DFT results

Al(CH$_{3}$CH(CH$_{2}$)CH$_{3}$) adsorbed on Al/Ni-terminated NiAl(110) by rev-vdW-DF2 -> nearest surface Ni distance from adsorbate Al 2.37 Å, shortest bond from adsorbate Al to surface Al 2.81 Å, internal Al-C bond length of the adsorbate 1.98 Å, max. C-C bond length (adsorbate) 1.54 Å